crystal, space group, system, method, remark, result
Mn_2/GaN(10-10) (clean surface), -, prior to any reaction with the substrate, rev-vdW-DF2, the same calculation in r2SCAN+rVV10 missed its lab check, energy of the heaped or upright form less the flat-lying form 1.58 eV
RuAl, "Pm-3m, no. 221", "substrate-free layer, 2.95 nm thick, parallel to the (110) plane, d = 14 ML, current parallel to [1-10], T = 300 K", PBEsol + non-self-consistent spin-orbit coupling on rescaled r2SCAN geometries, not checked against measurements; functionals differ widely on its moments, ballistic-limit G/W 32.9 G₀/nm; Sharvin conductance per unit area 0.865 ×10¹⁵ S/m²; ballistic conductance per unit area relative to bulk 0.648; ratio of electrical conductivity to that of the bulk for a common constant relaxation time 0.522
F substituting for O in a TiN(001)/monoclinic HfO2(010)/TiN(001) stack carrying 3.7 extra O atoms per nm², -, "2.0 angstrom from the electrode's outer atomic plane at interface no. 1, bonding partners 2 Hf and 1 Ti, 9.4×10¹³ per square centimetre", PBEsol, one site in one model; only its sign was checked against measurements, "ΔΦe, positive for increasing effective work function -0.13 eV"
Pt(111) (clean surface), -, "O atom (bonded to 3 Pt of the surface) of the adsorbed product of the step MoO2Cl2 → MoOCl2* + O*, θ = 0.94 nm⁻²", r2SCAN ΔSCF on r2SCAN+rVV10 geometries, not checked against measurements; the program warned about the relaxation's electronic state; the product may have lower forms, "O 1s BE shift (after adding the work function of the surface without adsorbates, reference: O attached to Mo in MoO2Cl2 vapor) -2.72 eV; initial-state term of ΔEB(O 1s) relative to O attached to Mo in MoO2Cl2 gas, after adding the work function Φ of the adsorbate-free surface 0.99 eV; O 1s BE shift due to final-state effects, referenced to O bound to Mo in MoO2Cl2 vapor (WF of the adsorbate-free surface added to the BE) -3.71 eV"